First-principles data

r2SCAN meta-GGA predicts that Al1 Ge2 Se3 Zr3 [Pmmn] has a bulk modulus of 112 GPa.

r2SCAN meta-GGA predicts that Ag2 Ca6 Sb1 Te9 [P-31m] has a bulk modulus of 43 GPa.

r2SCAN meta-GGA gives intermetallic Ir2GaAl [Fm-3m] a bulk modulus of 251 GPa.

r2SCAN meta-GGA gives Gd2 Ge1 Mg1 O6 [P2_1/c] a bulk modulus of 176 GPa.

r2SCAN meta-GGA gives Ba2Zr6N9 [P-1] a bulk modulus of 150 GPa.

r2SCAN meta-GGA predicts that Co3 Ge1 Si2 [P2_1] has a bulk modulus of 219 GPa.

r2SCAN meta-GGA predicts that WMoB8 [P-6m2] has a bulk modulus of 297 GPa.

r²SCAN+rVV10 predicts that zinc indium sulfide (ZnInS2) [P-3m1] has a bulk modulus of 65 GPa.

DFT (PBEsol) gives KHf2TiN4 [Pm] a bulk modulus of 163 GPa.

r²SCAN+U predicts that Ni8CoGe7Te8O48 [P312] has a bulk modulus of 160 GPa.

r2SCAN meta-GGA gives B2 S4 Sr1 [R-3] a bulk modulus of 29 GPa.

r²SCAN+rVV10 predicts that thallium tungsten oxide (Tl2WO4) [C2] has a bulk modulus of 29 GPa.

r²SCAN+rVV10 predicts that Na6 S4 Se8 Si3 Zn3 [I-42m] has a bulk modulus of 36 GPa.

r²SCAN+rVV10 predicts that CsCuHfSe3 [Pnma] has a bulk modulus of 39 GPa.

r2SCAN meta-GGA gives bismuth molybdenum oxide (Bi2Mo3O12) [Pba2] a bulk modulus of 34 GPa.

r2SCAN meta-GGA gives niobium oxide (NbO2) [Pna2_1] a bulk modulus of 215 GPa. In experiments on NbO2 (I41/a), the bulk modulus is 235 GPa.

r²SCAN+rVV10 gives hafnium platinum tin germanide (Hf2Pt2SnGe) [Pmn2_1] a bulk modulus of 171 GPa.

DFT (PBEsol) predicts that As2 Co2 Ga9 Li1 Ni6 [P2/m] has a bulk modulus of 135 GPa.

r²SCAN+U gives magnesium nickel oxide (Mg2NiO3) [P6_3/mmc] a bulk modulus of 179 GPa.

r2SCAN meta-GGA gives intermetallic Li3PtAl [R3m] a bulk modulus of 54 GPa.

r2SCAN meta-GGA gives YUO4 [Fddd] a bulk modulus of 175 GPa.

r2SCAN meta-GGA predicts that rubidium niobium oxide (Rb4Nb9O16) [Fmm2] has a bulk modulus of 124 GPa.

r2SCAN meta-GGA gives Hf6 Li7 Mg1 N12 Sc1 [C2] a bulk modulus of 164 GPa.

r²SCAN+U+rVV10 gives vanadium oxide (V2O5) [P4/n] a bulk modulus of 40 GPa. Experiment gives V2O5 (Pmmn) a bulk modulus of 50 GPa.